{"compound": "IrRuZrHf", "space_group": "#216", "method": "r²SCAN", "interband imaginary permittivity ε″ at 0.5 eV": 47, "interband imaginary permittivity ε″ at 0.75 eV": 27, "interband imaginary permittivity ε″ at 1 eV": 20, "interband imaginary permittivity ε″ at 1.25 eV": 17, "interband imaginary permittivity ε″ at 1.5 eV": 14, "interband imaginary permittivity ε″ at 2 eV": 15}
{"compound": "Rh2MnTi", "space_group": "#123", "method": "r²SCAN", "interband imaginary permittivity ε″ at 0.5 eV": 32, "interband imaginary permittivity ε″ at 0.75 eV": 36, "interband imaginary permittivity ε″ at 1 eV": 54, "interband imaginary permittivity ε″ at 1.25 eV": 42, "interband imaginary permittivity ε″ at 1.5 eV": 30, "interband imaginary permittivity ε″ at 2 eV": 23}
{"compound": "PdLi2H2", "space_group": "#139", "method": "r²SCAN", "interband imaginary permittivity ε″ at 3 eV": 1.6, "interband imaginary permittivity ε″ at 5 eV": 4.5}
{"compound": "Sn2Al2KRb", "space_group": "#99", "method": "r²SCAN", "interband imaginary permittivity ε″ at 3 eV": 19, "interband imaginary permittivity ε″ at 5 eV": 4.1}